DFT results

At the r2SCAN meta-GGA level, interstitial Pd in β-Ga2O3 [C2/m] shows a Bader charge of the Pd atom (defect charge +4) of 1.55 e, a Bader charge of the Pd atom (defect charge +2) of 0.77 e, a Bader charge of the Pd atom (defect charge +1) of 0.43 e and a Bader charge of the Pd atom (defect charge 0) of 0.00 e.

At the r2SCAN+rVV10 level, a free-standing (0001) film of 4 cation layers cut from wurtzite (P63mc) AlN (2×2 cell, with 3 × (F⁻ added on the positive face and H⁺ added on the negative face) per 33 Å² cell) (remark: not checked against measurements) shows a mean cation Bader charge in cation layer 1 (counted from the polarization's positive face) of 2.44 e, a mean cation Bader charge in cation layer 2 (counted from the polarization's positive face) of 2.41 e, a mean cation Bader charge in cation layer 3 (counted from the polarization's positive face) of 2.41 e and a mean cation Bader charge in cation layer 4 (counted from the polarization's positive face) of 2.41 e.